Simulation summary

crystal	symmetry	system	theory	median free path (heat carriers) [nm]	median speed (heat carriers) [km/s]	median lifetime (heat carriers) [ps]
TiSnGeO<sub>6</sub>	P-31c, #163	at T = 300 K	DFT (r2SCAN)	89	4.1	15
LiSrBO<sub>3</sub>	P2<sub>1</sub>/c, #14	at T = 300 K	DFT (r2SCAN)	25	2.9	7.2
Cr2MoSiO6	P1	at 300 K	r2SCAN+U	54	4.3	10
CrAsTe	Pca2<sub>1</sub>, #29	at T = 600 K	DFT (r2SCAN)	63	2.4	23
Ba<sub>2</sub>MnGe<sub>2</sub>O<sub>7</sub>	P-42<sub>1</sub>m, #113	at T = 300 K	r2SCAN+U	30	2.3	12
UVSe3	Pnma	at 600 K	DFT (r2SCAN)	8.1	1.7	4.4
ordered In<sub>0.25</sub>Al<sub>0.75</sub>Te	P6<sub>3</sub>mc, #186	at T = 600 K	r2SCAN+rVV10	32	1.6	15
ZnPtIrO<sub>6</sub>	P-31c, #163	at T = 600 K	DFT (r2SCAN)	11	2.4	3.9